[PBEsol] Ni2Se3S, neutral Se on the Ni site (next to 2 S and 4 Se) in a sheet, 36 atoms per supercell, pure elements as reference: formation energy = 1.47 eV
[PBEsol] SrRu2GeAs in I4mm, neutral Sr vacancy, 25-atom cell, from the pure elements: formation energy = 3.82 eV